Computed values

compound & symmetry & case & theory & result \\
\hline
MnCo4Ge6 & I-42m, #121 & - & PBEsol+DMFT & largest paramagnetic-state d-shell local moment at long times 3.884 Bohr magnetons; max. d-shell μ_inst 3.980 Bohr magnetons \\
Fe3CoNi3 & R3m & (11-20) surface, 3.7 Å film & PBEsol+DMFT & largest paramagnetic-state d-shell local moment at long times 2.692 Bohr magnetons; max. d-shell μ_inst 2.864 Bohr magnetons \\
(10-10)-oriented Y2RuFe3 surface & P63/mmc, #194 & 8.7 Å thick layer & PBEsol+DMFT & largest paramagnetic-state d-shell local moment at long times 2.029 Bohr magnetons; max. d-shell μ_inst 2.439 Bohr magnetons \\
La2Co3Ir3Rh4 & Imm2 & - & PBEsol+DMFT & largest paramagnetic-state d-shell local moment at long times 1.022 Bohr magnetons; max. d-shell μ_inst 1.694 Bohr magnetons; quasiparticle mass renormalisation 1.882 \\
Mn3FePt2Ni6 & Pmm2, #25 & Zn atom occupying a Mn lattice site (ZnMn) (next to 1 Fe, 8 Ni and 3 Pt), site fraction 1/6 & PBEsol+DMFT & largest paramagnetic-state d-shell local moment at long times 3.546 Bohr magnetons; max. d-shell μ_inst 3.711 Bohr magnetons \\
Ta2FeB2 & P4/mbm & - & PBEsol+DMFT & largest paramagnetic-state d-shell local moment at long times 1.402 Bohr magnetons; max. d-shell μ_inst 2.068 Bohr magnetons \\
La2Fe2In & P4/mbm & - & PBEsol+DMFT & largest paramagnetic-state d-shell local moment at long times 1.906 Bohr magnetons; max. d-shell μ_inst 2.413 Bohr magnetons \\
AgCuSbS4 & Imma, #74 & neutral Ag-site vacancy (VAg), simulation box of 28 atoms & PBEsol+DMFT & largest paramagnetic-state d-shell local moment at long times 0.076 Bohr magnetons; max. d-shell μ_inst 0.553 Bohr magnetons \\
Co3Cu2 & R-3m & (10-11) surface, 4.3 Å film & PBEsol+DMFT & largest paramagnetic-state d-shell local moment at long times 1.557 Bohr magnetons; max. d-shell μ_inst 1.847 Bohr magnetons; quasiparticle mass renormalisation 4.472 \\
FeNi2GeO6 & R3, #146 & neutral Ge-site vacancy (VGe), simulation box of 40 atoms & PBEsol+DMFT & largest paramagnetic-state d-shell local moment at long times 4.701 Bohr magnetons; max. d-shell μ_inst 4.731 Bohr magnetons \\
CoAgCu & P2/m, #10 & - & PBEsol+DMFT & largest paramagnetic-state d-shell local moment at long times 1.397 Bohr magnetons; max. d-shell μ_inst 1.786 Bohr magnetons; quasiparticle mass renormalisation 4.039 \\
B-vanadium pentoxide & - & Rh atom occupying a vanadium lattice site (Rh_V), site fraction 1/8 & PBEsol+DMFT & largest paramagnetic-state d-shell local moment at long times 0.940 Bohr magnetons; max. d-shell μ_inst 1.624 Bohr magnetons \\